DD-RSH-CAM predicts that a zirconium dopant on an aluminum site (Zr(Al)) in α-AlF₃ (remark: this method missed its lab check) has a highest stable defect charge state of 1 e and a lowest stable defect charge state of -3 e.
ωB97X-D3(BJ) predicts that the transition state of the gas-phase silylation Cu(Me-amd) + SiH4 → Cu(SiH3) + HMe-amd (singlet path; HMe-amd: N,N'-dimethylacetamidine, Me-amd: N,N'-dimethylacetamidinate) has a forming H–N bond length of 1.51 Å and a forming-bond H-N Mayer BO of 0.20.